{"compound": "grain-boundary self-diffusion of Au along the Σ5 (210)[001] STGB in fcc Au", "method": "PBEsol", "remark": "the same calculation in r2SCAN missed its lab check", "vacancy formation energy Ev^f (Au) [eV]": 0.26, "formation energy of the Au self-interstitial atom (SIA) [eV]": 0.60}